| Compound | System | Method | Remark | Hf 4f7/2 binding energy (referenced to the vacuum level of the adsorbate-free surface, calibrated to one measured line) [eV] |
|---|---|---|---|---|
| amorphous HfO₂ surface with OH at an areal density of 6.7 nm⁻² | surface Hf atom (bonded to 6 O, and to Cl of the adsorbate; 1.4 Å below the adsorbate-free surface's top heavy atom) beside intact adsorbed TaCl5, coverage 0.84 per nm² | r2SCAN ΔSCF on r2SCAN+rVV10 geometries | its lab check passed, but had no case like this; one small patch, and a learned potential made the glass; its calibration, in a metal, may not carry over; a bond of the surface opens; less sure for a transition metal in a compound | 21.28 |
| α-cristobalite SiO2(101) with 4.9 single silanols per nm² | Hf atom (in Cl2H3HfN2; bonded to 2 N and 2 Cl, and to 2 O of the surface) of the adsorbed product of the step O-HfCl3* + N2H4 → O-HfCl2(NHNH2)* + HCl (earlier: HfCl4 binds at O-H and loses Cl as HCl), coverage 0.61 per nm² | HSE06 ΔSCF on r2SCAN+rVV10 geometries | its lab check passed, but had no case like this; its calibration, in a metal, may not carry over; the product may have lower forms; less sure for a transition metal in a compound | 22.64 |